Crystal & Case & Theory & Remark & Result \\
\hline
gaseous SiEt3Cl & name: chlorotriethylsilane & G0W0@ωB97X-D3(BJ)//ωB97X-D3(BJ) & not checked against measurements & vertical ionization energy from occupied level 14 (counted from the HOMO, degenerate levels as one) 20.3 eV; vertical ionization energy from occupied level 15 (counted from the HOMO, degenerate levels as one) 20.9 eV; vertical ionization energy from occupied level 16 (counted from the HOMO, degenerate levels as one) 24.0 eV; vertical ionization energy from occupied level 17 (counted from the HOMO, degenerate levels as one) 24.3 eV; vertical ionization energy from occupied level 18 (counted from the HOMO, degenerate levels as one) 24.9 eV \\
gaseous Ga(CH2SiMe3)Cl2 & name: dichloro(trimethylsilylmethyl)gallium & G0W0@ωB97X-D3(BJ)//ωB97X-D3(BJ) & not checked against measurements & vertical ionization energy from occupied level 14 (counted from the HOMO, degenerate levels as one) 21.9 eV; vertical ionization energy from occupied level 15 (counted from the HOMO, degenerate levels as one) 22.3 eV; vertical ionization energy from occupied level 16 (counted from the HOMO, degenerate levels as one) 23.4 eV; vertical ionization energy from occupied level 17 (counted from the HOMO, degenerate levels as one) 24.2 eV; vertical ionization energy from occupied level 18 (counted from the HOMO, degenerate levels as one) 24.8 eV; vertical ionization energy from occupied level 19 (counted from the HOMO, degenerate levels as one) 27.2 eV \\
gaseous In(OEt)3 & name: triethoxoindium & G0W0@ωB97X-D3(BJ)//ωB97X-D3(BJ) & not checked against measurements & vertical ionization energy from occupied level 14 (counted from the HOMO, degenerate levels as one) 23.5 eV; vertical ionization energy from occupied level 15 (counted from the HOMO, degenerate levels as one) 23.6 eV; vertical ionization energy from occupied level 16 (counted from the HOMO, degenerate levels as one) 24.9 eV; vertical ionization energy from occupied level 17 (counted from the HOMO, degenerate levels as one) 24.9 eV; vertical ionization energy from occupied level 18 (counted from the HOMO, degenerate levels as one) 25.0 eV; vertical ionization energy from occupied level 19 (counted from the HOMO, degenerate levels as one) 30.0 eV \\
gaseous SiMe3(CH2tBu) & name: trimethyl(neopentyl)silane & G0W0@ωB97X-D3(BJ)//ωB97X-D3(BJ) & not checked against measurements & vertical ionization energy from occupied level 14 (counted from the HOMO, degenerate levels as one) 21.8 eV; vertical ionization energy from occupied level 15 (counted from the HOMO, degenerate levels as one) 22.2 eV; vertical ionization energy from occupied level 16 (counted from the HOMO, degenerate levels as one) 23.0 eV; vertical ionization energy from occupied level 17 (counted from the HOMO, degenerate levels as one) 25.6 eV \\
gaseous SnH2(py) & name: dihydrido(pyridine)tin & G0W0@ωB97X-D3(BJ)//ωB97X-D3(BJ) & not checked against measurements & vertical ionization energy from occupied level 14 (counted from the HOMO, degenerate levels as one) 21.5 eV; vertical ionization energy from occupied level 15 (counted from the HOMO, degenerate levels as one) 25.1 eV; vertical ionization energy from occupied level 16 (counted from the HOMO, degenerate levels as one) 26.1 eV; vertical ionization energy from occupied level 17 (counted from the HOMO, degenerate levels as one) 30.1 eV \\
gaseous SnMe3(NiPr2) & name: (diisopropylamido)trimethyltin & G0W0@ωB97X-D3(BJ)//ωB97X-D3(BJ) & not checked against measurements & vertical ionization energy from occupied level 14 (counted from the HOMO, degenerate levels as one) 16.3 eV; vertical ionization energy from occupied level 15 (counted from the HOMO, degenerate levels as one) 18.0 eV; vertical ionization energy from occupied level 16 (counted from the HOMO, degenerate levels as one) 19.6 eV; vertical ionization energy from occupied level 17 (counted from the HOMO, degenerate levels as one) 21.9 eV; vertical ionization energy from occupied level 18 (counted from the HOMO, degenerate levels as one) 22.3 eV; vertical ionization energy from occupied level 19 (counted from the HOMO, degenerate levels as one) 22.9 eV \\
gaseous TeH(NEtMe) & name: (ethylmethylamido)hydridotellurium & G0W0@ωB97X-D3(BJ)//ωB97X-D3(BJ) & not checked against measurements & vertical ionization energy from occupied level 14 (counted from the HOMO, degenerate levels as one) 21.5 eV; vertical ionization energy from occupied level 15 (counted from the HOMO, degenerate levels as one) 24.1 eV; vertical ionization energy from occupied level 16 (counted from the HOMO, degenerate levels as one) 27.8 eV \\
gaseous S2F10 & name: disulfur decafluoride & G0W0@ωB97X-D3(BJ)//ωB97X-D3(BJ) & not checked against measurements & vertical ionization energy from occupied level 14 (counted from the HOMO, degenerate levels as one) 39.5 eV \\